Within PBEsol, Mo substituting for Sn in rutile SnO2 (P42/mnm) (1 in 8) is found to have a substitution energy of 0.08 eV.
A neutral vacant P site (Va_P) (7-fold site) in Mg3Cu2Zn2P4 (magnesium copper zinc phosphide) (P-3m1) (33 atoms/cell) was studied in r2SCAN, where its mean density of states in a window of roughly ±0.4 eV centred on E_F equals 0.147 states/eV per atom.
Within MACE-MPA-0 (machine-learned potential), O-site Cl (Cl_O) (site 1 of 4) in Ba4Ru3O10 (barium ruthenium oxide) (Cmce) (1 out of 20) is found to have a substitution energy of 1.47 eV.
AlGa3N2P2 (P1) was studied in r2SCAN, where its D_calc equals 4.429 g/cm^3, its mean nearest-neighbor separation equals 2.062 Å and its mean shortest distance from Ga to any other atom equals 2.028 Å.
Within LDA, the (010) surface of Li2PbO3 (C2/c) (13.9 Å film) is found to have an E_vac − E_CBM of 4.55 eV.
Ca5Ir3O8S4 (Amm2) was studied in r2SCAN, where its magnetic moment equals 0.13 Bohr magnetons per atom.
Within HSE06, Zn-site vanadium in zinc telluride (V doping level: 25%) (remark: doubtful) is found to have a calculated largest E_g near the Fermi energy of 0.853 eV and a calculated HOMO-LUMO energy gap ΔE_HL of 0.853 eV. Experiment gives undoped ZnTe (cubic, F-43m) a band gap of 2.26 eV (300 K).
Within HISS, a (100) slab of LaNbOP (P4/nmm) (12.0 Å thick film) is found to have an E_vac − E_F of 3.50 eV.
Within PBEsol+DMFT, Fe10Si (iron silicide) (C2/m) is found to have a largest long-lived d-shell local moment in the paramagnetic state of 2.107 Bohr magnetons and a largest instantaneous d-shell magnetic moment of 2.493 Bohr magnetons.
C4N3Na4P (Fmm2) was studied in r2SCAN (remark: doubtful), where its hole eff. mass (directional harmonic avg.) equals 3.793 m0.
Within PBEsol+DMFT, Ta2V2C3 (tantalum vanadium carbide) (C2/m) is found to have a largest long-lived d-shell local moment in the paramagnetic state of 0.155 Bohr magnetons, a largest instantaneous d-shell magnetic moment of 1.762 Bohr magnetons and a quasiparticle mass renormalisation of 1.160.
Within HSE06, a (010) slab of TiWO5 (titanium tungsten oxide) (Cm) (7.6 Å thick film) is found to have a mean nearest-neighbor separation of 1.754 Å, a film thickness t from the outermost nuclear positions of 6.454 Å and a minimum interatomic distance of 1.671 Å.
Within r2SCAN, a (101) slab of intermetallic V8Ru (I4/mmm) (8.4 Å thick film) is found to have a surface energy per unit area of 2.98 J m-2.
The (110) surface of TiPdNiAl (F-43m) (6.4 Å film) was studied in PBEsol, where its E_vac − E_F equals 4.28 eV.
Within r2SCAN, Rh-site Ru (Ru_Rh) (site 2 of 2) in intermetallic Rh4CuAl5 (P4/mmm) (1 out of 16) is found to have a mean density of states in a window of roughly ±0.4 eV centred on E_F of 0.220 states/eV per atom.
Ir substituting for Ti in rutile TiO2 (P42/mnm) (1 in 8) was studied in r2SCAN+rVV10, where its total spin magnetic moment of the cell equals 1 Bohr magnetons and its maximum site-projected spin moment equals 0.505 Bohr magnetons.
Within MS-PBEl, a neutral V-on-Ge antisite in Sc2V2Ge2N (I4/mmm) (35-atom cell, from the pure elements) (remark: doubtful: it includes the strain energy of another functional's geometry) is found to have an E_f of 2.33 eV.
Within PBEsol, K substituting for Y in YVO4 (I41/amd) (1 in 6) (remark: doubtful: the moment doesn't fit the electron count, so bands are partly filled on this k-mesh) is found to have a total spin magnetic moment of the cell of 0.589 Bohr magnetons and a maximum site-projected spin moment of 0.054 Bohr magnetons.
Within SevenNet-l3i5+D3(BJ) (machine-learned potential), GeSb4SnTe8 (Pm) is found to have a bulk modulus B of 46 GPa.
The neutral K self-interstitial (K_i) in KCuSe (potassium copper selenide) (P6_3/mmc) (24-atom supercell, referenced to the pure elements) was studied in MACE-MPA-0+D3(BJ) (machine-learned potential), where its E_f equals 1.81 eV.
The neutral Sn self-interstitial (Sn_i) in intermetallic AgAuSn (F-43m) (24 atoms/cell) was studied in AM05, where its mean density of states in a window of roughly ±0.4 eV centred on E_F equals 0.338 states/eV per atom.
Zn-site Al (Al_Zn) in intermetallic Y5AgZn2 (Fmmm) (1 out of 8) was studied in HSE06, where its substitution energy equals -0.31 eV.
As-site Sb (Sb_As) (next to 4 Al) in Al2AsBP2 (P3m1) (1 out of 8) was studied in WC (remark: doubtful: it includes the strain energy of another functional's geometry), where its substitution energy equals 1.60 eV.
Within r2SCAN+SOC, the (100) surface of Sc5AsTe5 (C2/m) (6.0 Å film) (remark: doubtful: it includes the strain energy of another functional's geometry) is found to have a surface energy per unit area of 1.00 J m-2.
A (010) slab of intermetallic Sr2PtZn (Amm2) (6.7 Å thick film) was studied in r2SCAN, where its surface energy per unit area equals 0.72 J m-2.
Within WC, BaCaNSbZn (P2_1/m) is found to have a ΔH_f of -0.93 eV/atom.
Co-site Ni (Ni_Co) in intermetallic La6IrCo (R-3) (1 out of 4) was studied in HSE06, where its substitution energy equals -0.70 eV.
The (010) surface of HgZn2O3 (Fdd2) (5.1 Å film) was studied in optB88-vdW, where its E_vac − E_CBM equals 3.42 eV.
HfNiGe2 (hafnium nickel germanide) (Pmn2_1) was studied in r2SCAN, where its unit-cell edge length a equals 3.881 Å, its b-axis lattice constant equals 6.069 Å, its unit cell dimension c equals 5.438 Å, its D_calc equals 9.916 g/cm^3, its mean nearest-neighbor separation equals 2.465 Å and its minimum interatomic distance equals 2.384 Å.
In-site Cd (Cd_In) (site 3 of 5) in AlAsIn5N5 (P1) (1 out of 10) was studied in SG4 (remark: doubtful: it includes the strain energy of another functional's geometry), where its substitution energy equals 0.77 eV.
Within PBEsol, GeIn2STe2 (P3m1) (remark: without LO-TO splitting) is found to have a highest Γ-point phonon frequency of 174 cm^-1.
A (010) slab of NiV2Se4 (nickel vanadium selenide) (C2/m) (6.7 Å thick film) was studied in PBEsol, where its surface energy per unit area equals 0.72 J m-2.